DFT results

crystal & space group & functional & result \\
\hline
BCu3O5 & P21/c & DFT-r2SCAN & NN B–O separation 1.37 Å; NN Cu–O separation 1.82 Å \\
Ag$_2$Cl$_4$Li & Imma & DFT-r2SCAN & NN Ag–Cl separation 2.46 Å; NN Li–Cl separation 2.49 Å \\
Ga$_4$O$_8$RaSr & Imm2 & DFT-r2SCAN & NN Ga–O separation 1.84 Å; NN Sr–O separation 2.53 Å; NN Ra–O separation 2.86 Å \\
Hf2ON2 & P1 & DFT-r2SCAN & NN Hf–N separation 2.06 Å; NN Hf–O separation 2.08 Å \\
AuI$_3$K$_4$ & Cmmm & r2SCAN+rVV10 & NN K–Au separation 3.39 Å; NN K–I separation 3.46 Å \\
F$_8$HgLi$_2$Rb$_3$ & P$\bar{3}$m1 & DFT-r2SCAN & NN Li–F separation 1.74 Å; NN Hg–F separation 2.20 Å; NN Rb–F separation 2.62 Å \\
AuClF2 & Pnna & r2SCAN+rVV10 & NN Au–F separation 1.93 Å; NN Au–Cl separation 2.29 Å \\
B$_2$FeRhRu$_4$Ti$_2$ & P2/m & DFT-r2SCAN & NN Ru–B separation 2.13 Å; NN Rh–B separation 2.17 Å; NN Fe–Ru separation 2.52 Å; NN Fe–Rh separation 2.53 Å; NN Ti–B separation 2.54 Å \\
CaCl$_2$EuH$_2$O$_2$ & P3m1 & DFT-r2SCAN & NN O–H separation 0.97 Å; NN Ca–O separation 2.37 Å; NN Eu–O separation 2.42 Å; NN H–Cl separation 2.71 Å \\
AgNa$_3$Pu$_2$Se$_6$ & C2/m & r2SCAN+rVV10 & NN Pu–Se separation 2.82 Å; NN Ag–Se separation 2.91 Å; NN Na–Se separation 2.92 Å \\
Fe$_2$IrPd & P4/mmm & DFT-r2SCAN & NN Fe–Ir separation 2.59 Å; NN Fe–Pd separation 2.67 Å \\
Ba$_2$O$_3$Pb & P$\bar{1}$ & DFT-r2SCAN & NN Pb–O separation 2.17 Å; NN Ba–O separation 2.49 Å \\
BrCPr$_2$ & P6$_3$/mmc & DFT-r2SCAN & NN Pr–C separation 2.62 Å; NN Pr–Br separation 3.25 Å \\
RbCeNiS3 & Cmcm & r2SCAN+rVV10 & NN Ni–S separation 2.27 Å; NN Ce–S separation 2.72 Å; NN Rb–S separation 3.35 Å \\
Cd$_2$K$_2$Se$_4$Sr & C2/m & r2SCAN+rVV10 & NN Cd–Se separation 2.57 Å; NN Sr–Se separation 3.06 Å; NN K–Se separation 3.43 Å \\
BRhW & Cmcm & DFT-r2SCAN & smallest boron–boron separation d$_{min}$ 1.74 Å; NN Rh–B separation 2.19 Å; NN W–B separation 2.40 Å \\
As$_4$Co$_3$La$_2$Pd & P$\bar{4}$m2 & DFT-r2SCAN & NN Co–As separation 2.36 Å; NN Pd–As separation 2.56 Å; NN La–As separation 3.16 Å \\
NaSr$_2$CmTi$_4$O$_{12}$ & P$\bar{4}$2m & DFT-r2SCAN & NN Ti–O separation 1.93 Å; minimum Cm–O interatomic distance 2.45 Å; NN Na–O separation 2.56 Å; NN Sr–O separation 2.57 Å \\
Al$_3$MnPd$_4$ & R$\bar{3}$m & DFT-r2SCAN & NN Pd–Al separation 2.59 Å; NN Mn–Pd separation 2.68 Å \\
La$_2$O$_6$ZnZr & R$\bar{3}$ & DFT-r2SCAN & NN Zr–O separation 2.08 Å; NN Zn–O separation 2.11 Å; NN La–O separation 2.36 Å \\
Cu$_4$Pt$_2$Sr$_3$ & C2/m & DFT-r2SCAN & smallest copper–copper separation d$_{min}$ 2.39 Å; NN Pt–Cu separation 2.48 Å; NN Sr–Pt separation 3.22 Å \\
AuTi$_2$W & P4/mmm & DFT-r2SCAN & NN Ti–W separation 2.71 Å; NN Ti–Au separation 2.83 Å \\
Ag4Au3Ga2 & C2/m & DFT-r2SCAN & NN Au–Ga separation 2.73 Å; smallest silver–silver separation d$_{min}$ 2.77 Å; NN Ag–Ga separation 2.77 Å \\
Ag$_3$AuI$_8$ & C2/m & r2SCAN+rVV10 & NN Au–I separation 2.67 Å; NN Ag–I separation 2.80 Å \\
Sb$_3$Y$_3$Zr$_2$ & P6$_3$/mcm & r2SCAN+rVV10 & smallest zirconium–zirconium separation d$_{min}$ 2.99 Å; NN Y–Sb separation 3.02 Å \\
GdSSb & P4/nmm & DFT-r2SCAN & NN Gd–S separation 2.78 Å; smallest antimony–antimony separation d$_{min}$ 2.89 Å \\
Au$_3$Ca$_2$Cu & Fmmm & DFT-r2SCAN & NN Cu–Au separation 2.51 Å; NN Ca–Au separation 3.15 Å \\
BaO$_8$Ru$_2$ & C2/m & DFT-r2SCAN & NN Ru–O separation 1.72 Å; NN Ba–O separation 2.74 Å \\
H$_6$N$_4$O$_4$Pt & C2/m & r2SCAN+rVV10 & NN N–H separation 1.02 Å; NN O–N separation 1.24 Å; NN Pt–N separation 2.01 Å \\
BaPd$_2$Y & P4/mmm & DFT-r2SCAN & NN Y–Pd separation 2.97 Å; NN Ba–Pd separation 3.44 Å \\
Cs$_2$PuS$_4$Y & P2/m & r2SCAN+rVV10 & NN Y–S separation 2.77 Å; NN Pu–S separation 2.81 Å; NN Cs–S separation 3.45 Å \\
PtSiTb & Pnma & DFT-r2SCAN & NN Pt–Si separation 2.50 Å; NN Tb–Si separation 2.98 Å \\